Computed values

K2ZnSi2O6 in C2221, at 300 K by DFT (r2SCAN) → phonon frequency at 50% of cumulative κ_lat (grain size 100 nm) 75 1/cm, phonon frequency at 90% of cumulative κ_lat (grain size 100 nm) 438 1/cm